PET-MAD-S 1.6 (machine-learned potential) run on Ag5Sn2 (space group P-1) finished: energy of formation = 0.06 eV/atom
MACE-MPA-0 (machine-learned potential) run on ScAl2P6 (space group P6/mmm, #191) (remark: doubtful: it relaxed to a cell whose proportions differ from the given one's by over 8%) finished: energy of formation = 0.04 eV/atom
LDA run on FeAg3 (space group Pm-3m, #221) (remark: not the ground state) finished: energy of formation = 0.42 eV/atom
WC run on Hg3Cd3SSe5 (space group P3m1) (remark: doubtful: it includes the strain energy of another functional's geometry) finished: energy of formation = -0.38 eV/atom
MS-PBEl run on CdGaSbTe (space group R3m, #160) finished: energy of formation = -0.26 eV/atom
BLYP run on RuAgCo2Al4 (space group I4/mmm, #139) (remark: doubtful: it includes the strain energy of another functional's geometry) finished: energy of formation = -0.41 eV/atom
LDA run on ordered Cs0.75Na0.25Te (space group Immm, #71) (remark: doubtful: it includes the strain energy of another functional's geometry) finished: energy of formation = -0.78 eV/atom
MS-PBEl run on MgHg2SSe2 (space group P3m1, #156) finished: energy of formation = -0.38 eV/atom
PET-OMAD-S (machine-learned potential) run on Hf3TiRh4Si4 (space group Cm) finished: energy of formation = -1.10 eV/atom
r2SCAN run on Ge8Si7C (space group R3m, #160) finished: energy of formation = 0.17 eV/atom
rMS-RPBEl run on CaCu2SiSe3Te (space group Amm2), Cm order with 41% unlike pairs (remark: doubtful: it includes the strain energy of another functional's geometry) finished: energy of formation = -0.54 eV/atom
r2SCAN run on Ta2SnO6 (space group C2/m, #12) finished: energy of formation = -2.66 eV/atom